Simulation summary

| formula | case | method | remark | result |
|---|---|---|---|---|
| cubic ZnS | (Ag(Zn) + H(i)) complex, charge 0, atom: S with 3 Zn at 2.29 to 2.31 Å and 1 Ag at 2.42 Å, 2.4 Å from the defect | PBEsol ΔSCF on r2SCAN geometries | such values missed their lab check, which had only other elements | core-level S 2p binding-energy shift (relative to the perfect crystal) -0.29 eV |
| amorphous phase of In-Ga-Zn-O with 5:1:3 cation stoichiometry | Zn atom (bonded to 4 O; 2.48 Å from the defect) at an O vacancy holding two H (charge +2; as one H on metal and a hydroxyl; the missing O was bonded to 2 In, 1 Ga and 1 Zn; nearest metals In at 2.2 Å, Zn at 2.2 Å, In at 2.3 Å, Ga at 2.3 Å and In at 3.4 Å) | HSE06 on r2SCAN geometries | such values missed their lab check; a learned potential made the glass; the sign means little, as η is near 1 | quadrupole coupling C_Q of ⁶⁷Zn 28.6 MHz |